First-principles data

LAK on r²SCAN geometries gives a Zn atom (with a share of the trapped electrons; neighbours O at 2.03, 2.13 and 2.15 Å; nearest metal Ga at 2.51 Å; 1.64 Å from the defect) at an O vacancy holding one H (charge -1; as H on metal; the missing O was bonded to 1 Ga and 2 Zn; nearest metals Zn at 1.6 Å, Ga at 1.7 Å, Zn at 2.1 Å, Zn at 2.8 Å and Zn at 3.7 Å) in low-density non-crystalline InGaZnO4 (mass density 5.24 g/cm³) (remark: such values missed their lab check; a learned potential made the glass; it may ionize in a larger cell; metals trap two of the electrons, and in HSE06 such forms are almost never as stable as charge +1) a C_Q(⁶⁷Zn) of -22.1 MHz and an EFG tensor asymmetry of 0.79.